First-principles data

1. C1 N2 Nb2 W1(11-20) slab in P-6m2, No. 187, 5.9 Å film: r2SCAN density of states within about 0.2 eV of the Fermi level 0.499 states/eV per atom
2. Ta-Nb-Mo compound TaNbMo$_{2}$ in Cmm2, No. 35, (010) surface plane, 6.9 Å film: HSE12 density of states within about 0.2 eV of the Fermi level 0.762 states/eV per atom
3. Sr-Au-Al compound Sr$_{3}$Au$_{4}$Al$_{2}$ in C2/m, No. 12, (010) surface plane, 9.1 Å film: r2SCAN density of states within about 0.2 eV of the Fermi level 0.506 states/eV per atom
4. Sr-Mg-Zn compound Sr$_{4}$Mg$_{3}$Zn$_{2}$ in C2/m, No. 12, (110) surface plane, 12.8 Å film: HSE06 density of states within about 0.2 eV of the Fermi level 0.752 states/eV per atom
5. Co-Pt-Ni compound Co$_{2}$Pt$_{2}$Ni$_{3}$ in R3m, No. 160: PBEsol density of states within about 0.2 eV of the Fermi level 1.161 states/eV per atom, spin polarisation near the Fermi level -69.94 %, largest spin moment on one atom 1.847 μB
6. Ir-Co-Ni compound IrCo$_{7}$Ni$_{2}$ in C2/m, No. 12, (100) surface plane, 12.5 Å film: HISS density of states within about 0.2 eV of the Fermi level 0.212 states/eV per atom, spin polarisation near the Fermi level 10.72 %, largest spin moment on one atom 2.263 μB
7. Ni-Au-Sn compound NiAuSn$_{2}$ in Pmmn, No. 59, (010) surface plane, 9.0 Å film: HSE03 density of states within about 0.2 eV of the Fermi level 0.398 states/eV per atom
8. SbSe2 in P-3m1, sheet, 3 layers: rVV10 density of states within about 0.2 eV of the Fermi level 0.673 states/eV per atom
9. titanium tantalum carbide Ti$_{2}$Ta$_{2}$C$_{3}$ in C2/m, No. 12, (001) surface plane, 10.4 Å film: r2SCAN density of states within about 0.2 eV of the Fermi level 0.461 states/eV per atom
10. Sc-Ag compound Sc$_{2}$Ag$_{3}$ in I4/mmm, No. 139, (110) surface plane, 7.4 Å film: LDA density of states within about 0.2 eV of the Fermi level 1.005 states/eV per atom
11. As1 Hf2 Si1 Te2 in P-4m2, No. 115, free-standing 2D crystal, 2 layers: PBEsol density of states within about 0.2 eV of the Fermi level 0.220 states/eV per atom
12. Nb2In5 in P4/mbm, (100) surface, 15.0 Å film: HSE06 density of states within about 0.2 eV of the Fermi level 0.481 states/eV per atom